Q: What does r²SCAN give for tetragonal Rh2PdAl3 (space group P4/mmm, #123)?
A: The states at the Fermi level is 0.31 per eV per atom.

Task: estimate the r²SCAN result for orthorhombic ScMgGe (space group Pnma, #62).
Answer: states at the Fermi level 0.53 per eV per atom

Task: estimate the r²SCAN result for Yb2Co2SiC (space group Immm).
Answer: states at the Fermi level 1.28 per eV per atom

Task: estimate the r²SCAN result for tetragonal Rb2PaO4 (space group I4/mmm, #139).
Answer: states at the Fermi level 0.23 per eV per atom